DFT results

Hf4CN3 in Cmmm, neutral hafnium monovacancy (V_Hf) (next to 1 C and 5 N), 32-site supercell | rev-vdW-DF2 | DOS within ~0.4 eV of E_F 0.212 states/eV per atom
fcc Ir(001) surface in Fm-3m, film thickness 13.4 Å | PBE+rVV10L (remark: doubtful: it includes the strain energy of another functional's geometry) | surface energy γ 3.4 J m⁻²
Os2P2NCl(010) surface in Pc, film thickness 5.6 Å | LDA | VBM depth below vacuum 5.0 eV
chalcopyrite MgGeAs2 | LDA | highest zone-center phonon frequency of the computed cell 301.9 1/cm
Zr4TaC5 in I4/mmm | PBE (remark: doubtful: it includes the strain energy of another functional's geometry) | E_form -0.9 eV/atom
Ga2InAu2, slab cut parallel to the (0001) plane, around 13 Å in thickness, indices relative to the ordered structure's axes, outermost Ga exchanged for Al | LDA | electron work function 4.3 eV
Ni2AsSb(11-20) surface in P-6m2, film thickness 7.5 Å | PBEsol | electron work function 4.8 eV
Ru3Al2Hf in P-3m1 | PBEsol | DOS within ~0.4 eV of E_F 0.590 states/eV per atom | G_Hill 102.3 GPa | E_VRH 265.2 GPa | highest zone-center phonon frequency of the computed cell 322.4 1/cm | unscreened plasma energy averaged over polarisation directions 4.473 eV | free-carrier plasma energy in the ab plane 4.591 eV
AlCl3 in C2/m, two-dimensional crystal, 3-layer-thick film | HSE06 | VBM depth below vacuum 8.8 eV
CaAlBSnO6 in R3 | PBEsol (remark: doubtful: the cell and its end members may not have kept one structure) | energy relative to the composition-weighted average of CaB2SnO6 and CaAl2SnO6 in their R-3 forms 151.8 meV atom⁻¹
W3MoS6O2 in Cm | PBE+D3(BJ) | ρ_calc 7.391 g cm⁻³ | average nearest-neighbor distance 2.234 angstrom | cell parameter a 24.62 angstrom | cell length b 3.069 angstrom | lattice parameter c 5.289 angstrom | β (conventional cell) 101.4 deg
Pt2Si(101) surface in I4/mmm, film thickness 9.8 Å | rev-vdW-DF2 | electron work function 5.3 eV; vs experiment: Pt2Si (I4/mmm): work function = 5.6 eV (approximate mid-value of reported values)